Simulation summary

r²SCAN run on SrYZn2 in P4/mmm finished: field gradient Vzz (Sr) = -3.17 ×10²¹ V/m², field gradient's asymmetry (Sr) = 0.00, quadrupole coupling size (Sr) = 23.4 MHz, highest NQR line (Sr) = 3.90 MHz, field gradient Vzz (Y) = 6.04 ×10²¹ V/m², field gradient's asymmetry (Y) = 0.00
r²SCAN run on NbV2Ga2 in P4/mbm finished: interband ε2 (3 eV) = 17, interband ε2 (5 eV) = 9.3
r²SCAN run on Al2GeLa5 in I4/mcm finished: magnetisation = 0.011 T, spin polarisation at Fermi level = 13 %
r2SCAN+U run on NiRhNbO6 in P42nm finished: volume = 10.8 Å³ per atom
r2SCAN+rVV10 run on C15H17AgN2O2S in P-1 finished: formation energy = -0.12 eV per atom
HSE06 run on O4PtS in C2/c finished: calculated band gap = 3.66 eV
r2SCAN+rVV10 run on C14H18Ag2Br4N2 in P21/c finished: bulk modulus = 13 GPa
r2SCAN+U shifted to the HSE06 gap run on BaFe2O4 in P6322 finished: refractive index at long wavelengths = 1.93, electronic permittivity = 3.71, refractive index at 589 nm = 1.98, birefringence at long wavelengths = 0.020, birefringence at 589 nm = 0.024, Abbe number = 22